{"formula": "AgInSeS", "sg": "I2_12_12_1", "xc": "HSE", "N_v*K* for holes (HSE06)": 1.0, "HSE06 hole effective mass along the lightest direction [m0]": 0.51, "largest eigenvalue of the HSE06 hole effective mass tensor [m0]": 0.89, "minimum vertical separation between the two highest valence bands near the VBM (HSE06) [eV]": 0.07, "assured hole complexity factor calculated with the HSE06 hybrid functional": 1.0, "assured hole DOS mass m_dh calculated with the HSE06 hybrid functional [m0]": 0.71}
{"formula": "Zr2Si", "sg": "I4/mcm", "xc": "anisotropic Eliashberg theory in r2SCAN", "anisotropic Eliashberg T_c (r2SCAN, with any spin-orbit correction) [K]": 0.0}
{"formula": "ν-dysprosium borate", "sg": "P-1", "case": "gap: HSE06, wavelength: 589, thickness: 500", "xc": "r²SCAN", "remark": "4f levels left out", "calculated Kane energy at the minimum direct band gap [eV]": 0.20}
{"formula": "CaGa10O16", "sg": "R3m", "case": "temperature: 300, mass of: Ga, mass: 27.0", "xc": "Boltzmann equation in r2SCAN, with Ga's mass set to 27", "κ_l,avg (300 K, BTE, r2SCAN, mass of one element modified) [W/(m·K)]": 5.20, "lattice thermal conductivity along the most conductive direction at 300 K (BTE, r2SCAN, atomic mass of one element changed) [W/(m·K)]": 6.21, "lowest directional κ_L at 300 K (r2SCAN, phonon BTE, mass of one element altered) [W/(m·K)]": 4.70, "lattice thermal conductivity anisotropy κ_max/κ_min at 300 K with one element's mass changed (BTE, r2SCAN)": 1.32, "r2SCAN BTE isotope-pure κ_ph at T = 300 K, averaged over directions, with one element assigned a different mass [W/(m·K)]": 5.21, "mean fractional linewidth ⟨Γ/ω⟩ at T = 300 K from the phonon BTE (r2SCAN, one element assigned a different mass) [%]": 2.50}
{"formula": "Mg2Si2AsP3", "sg": "C2", "case": "temperature: 300, mass of: As, mass: 207.0", "xc": "Boltzmann equation in r2SCAN, with As's mass set to 207", "relative coherence contribution to the lattice thermal conductivity at 300 K (BTE, r2SCAN, one element's mass changed) [%]": 0.68, "relative weight of four-phonon processes in the scattering of heat-conducting phonons at 300 K after changing the mass of one atomic species (r2SCAN Boltzmann transport) [%]": 5.7, "Λ_50 at 300 K (phonon BTE, r2SCAN, mass of one element changed) [nm]": 307.6, "a-axis lattice thermal conductivity κ_lat at 300 K with mass substitution on one element (r2SCAN, phonon BTE) [W/(m·K)]": 13.54, "b-axis lattice thermal conductivity at 300 K (BTE, r2SCAN) with the atomic mass of one element changed [W/(m·K)]": 12.75, "phonon thermal conductivity in the c direction at 300 K from the BTE with r2SCAN force constants and one element assigned a different mass [W/(m·K)]": 15.14}
{"formula": "LiSr3Al", "sg": "Cmcm", "xc": "r2SCAN+rVV10", "bulk modulus K [GPa]": 19}
{"formula": "LiGaSe2 (LGSe)", "sg": "Pna2_1", "xc": "r2SCAN+rVV10", "net spin moment [Bohr magnetons per atom]": 0.00}
{"formula": "AgCd7", "sg": "Fm-3m", "xc": "r²SCAN", "net spin moment [Bohr magnetons per atom]": 0.00}
{"formula": "ScNi4As2", "sg": "P4_2/mnm", "case": "(211)-oriented surface, without spin polarization", "xc": "r²SCAN", "surface energy γ [J m-2]": 1.47}
{"formula": "FeSb3(PO4)6", "sg": "R3", "xc": "r2SCAN+U", "remark": "without LO-TO splitting", "highest phonon wavenumber at q = 0 (without LO–TO splitting) [cm⁻¹]": 1281}
{"formula": "HfSeS", "sg": "P3m1", "xc": "r2SCAN+rVV10", "average volume per atom [Å³ per atom]": 23.8}
{"formula": "Zn2Ge2AsP3", "sg": "C2", "case": "temperature: 300, mass of: As, mass: 31.0", "xc": "Boltzmann equation in r2SCAN, with As's mass set to 31", "relative coherence contribution to the lattice thermal conductivity at 300 K (BTE, r2SCAN, one element's mass changed) [%]": 0.29, "relative weight of four-phonon processes in the scattering of heat-conducting phonons at 300 K after changing the mass of one atomic species (r2SCAN Boltzmann transport) [%]": 9.1, "Λ_50 at 300 K (phonon BTE, r2SCAN, mass of one element changed) [nm]": 441.7, "a-axis lattice thermal conductivity κ_lat at 300 K with mass substitution on one element (r2SCAN, phonon BTE) [W/(m·K)]": 38.26, "b-axis lattice thermal conductivity at 300 K (BTE, r2SCAN) with the atomic mass of one element changed [W/(m·K)]": 34.58, "phonon thermal conductivity in the c direction at 300 K from the BTE with r2SCAN force constants and one element assigned a different mass [W/(m·K)]": 38.03}
{"formula": "CaCoSi2O6", "sg": "C2/c", "xc": "r2SCAN+U", "enthalpy of formation [eV atom⁻¹]": -2.89}
{"formula": "orthorhombic ZnGeN2", "sg": "Pna21", "xc": "Boltzmann equation in r2SCAN+rVV10", "fraction of the phonon thermal conductivity carried by interband tunneling at 300 K (r2SCAN BTE) [%]": 0.30, "r2SCAN Boltzmann-transport lattice thermal conductivity anisotropy (highest/lowest direction) at 300 K": 1.07, "300 K lattice thermal conductivity (LTC) in the lowest-κ direction from r2SCAN Boltzmann transport calculations [W/(m·K)]": 64.75, "average phonon broadening relative to mode frequency at 300 K from the BTE with the r2SCAN functional [%]": 0.68, "average κ_L at 300 K (BTE, r2SCAN) [W/(m·K)]": 66.84}
{"formula": "FeCo3B4", "sg": "Pm", "xc": "r²SCAN", "average volume per atom [Å³ per atom]": 7.7}
{"formula": "LiNb2O5", "sg": "P1", "case": "(112)-oriented surface", "xc": "r²SCAN", "remark": "may be polar", "surface energy γ [J m-2]": 0.91}